Computed values

Sr3Al2As4 [C2/c]
functional: the study of doping limits (r²SCAN+rVV10, against HSE06's band edges)
n-type dopability limit below the conduction-band minimum (CBM): -0.04 eV
E_pin(p-type) − E_VBM: -0.47 eV
lower of the n-type and p-type doping limits: -0.47 eV

SiAs4Se8 [F-43m, cubic]
functional: the study of doping limits (r²SCAN+rVV10, against HSE06's band edges)
n-type dopability limit below the conduction-band minimum (CBM): 0.361 eV
E_pin(p-type) − E_VBM: -0.07 eV